Computed values

r²SCAN gives K2Na2MgZn3P4 (Fmm2) (+3% uniaxial strain along [100], other dimensions held) a computed direct band gap of 1.207 eV.
LMBJ predicts that 1T-HfS2 (P-3m1) has a computed direct band gap of 2.649 eV.
HISS predicts that InAl₄P₄Sb (R3m, rhombohedral) has a computed direct band gap of 1.777 eV.
HSE predicts that YScAlN₃ (P3m1, trigonal) has a computed direct band gap of 2.531 eV.
HSE gives Pb₄CdSnS₆ (P3̄m1, trigonal) a computed direct band gap of 0.766 eV.
HSE06+D3(BJ) predicts that N₂S₃O₂ (C2/c, monoclinic) has a computed direct band gap of 2.546 eV.
GW (G₀W₀@r²SCAN) gives MgVAsO₂F₈ (Cm, monoclinic) (in the MgNbVO₂F₈ lattice) a computed direct band gap of 6.286 eV.
SCAN0 predicts that CdInAlO₄ (Imma, orthorhombic) (in the MgInAlO₄ lattice) has a computed direct band gap of 4.490 eV.
BEEF-vdW gives ordered Al₀.₅Sc₀.₅N (C2/m, monoclinic) a computed direct band gap of 1.318 eV.
HSE gives LiBSiS₄ (I4̄, tetragonal) a computed direct band gap of 4.025 eV.
r²SCAN predicts that half-Heusler TiIrAs has a computed direct band gap of 1.122 eV.
DFT-LDA predicts that ordered In₀.₂₅Al₀.₇₅P (P3m1, trigonal) has a computed direct band gap of 1.607 eV.